Computed values

* LaPtGe2 (Cmcm, orthorhombic), (001) surface, 4.4 Å thick: DFT-HSE06 work function 4.04 eV
* In3Al2N5 (R-3m), neutral In vacancy (site 2 of 2), 40-atom cell, from the pure elements: r2SCAN+D3(BJ)-ATM defect formation enthalpy ΔH_f 4.54 eV
* B19 MoRh (Pmma, orthorhombic): r2SCAN-L (remark: doubtful: it includes the strain energy of another functional's geometry) heat of formation -0.17 eV/atom
* Bi6MoO12 (R-3, rhombohedral), S at the O position (next to 2 Bi), doped with 4.17% sulfur: DFT-HSE06 c 9.411 Å, average distance from the dopant site to its 2 nearest neighbors 2.633 Å, relative change in volume per atom 9.700 %
* HgZnS2 (Pmn21), (100) surface, 9.8 Å film: DFT-PBEsol surface energy per unit area 0.34 J m-2
* Zn3In2Ge3N8 (Pm, monoclinic), As at the N position (site 2 of 8), substitution level 1/16: DFT-HSE06 calculated widest band gap in the vicinity of the Fermi level 1.124 eV, calculated energy gap between occupied and unoccupied states 1.124 eV
* Ca2RhIn3 (P6_3/mmc, hexagonal), neutral vacant Ca site, 36-atom cell, chemical potentials of the pure elements: PET-OMat-S (machine-learned potential) defect formation enthalpy ΔH_f 1.84 eV
* Ag2CuInS4 (I-4), (100) surface, 8.4 Å film: DFT (LDA) DOS near E_F (about ±0.2 eV) 0.384 states/eV per atom